First-principles data

Task: estimate the r²SCAN+rVV10 result for the (0001) surface of NaGeN [R3m] (remark: may be polar).
Answer: specific surface energy 1.01 J m-2

Q: What does r²SCAN+rVV10 give for the (201) monoclinic LiCa<sub>2</sub>Y<sub>2</sub>AsS<sub>4</sub> surface [C2/m, no. 12]?
A: The specific surface energy is 0.74 J m-2.

Q: What does DFT-r2SCAN give for the (0001) trigonal La<sub>2</sub>YC<sub>2</sub> surface [P-3m1, no. 164]?
A: The specific surface energy is 0.43 J m-2.

Task: estimate the DFT-r2SCAN result for the (01-12) trigonal Th<sub>2</sub>N<sub>2</sub>S surface [P-3m1, no. 164].
Answer: specific surface energy 1.09 J m-2